Simulation summary

At the r2SCAN level, Pt₂Si (space group P6̄2m, No. 189) (remark: doubtful: it includes the strain energy of another functional's geometry) shows an E_form of -0.64 eV atom⁻¹. As measured, Pt2Si (I4/mmm) has a formation enthalpy of -213.4 kJ/mol.
At the LDA level, ordered Hf₀.₇₅Ti₀.₂₅N (space group R3̄m, No. 166) shows an E_form of -2.40 eV atom⁻¹.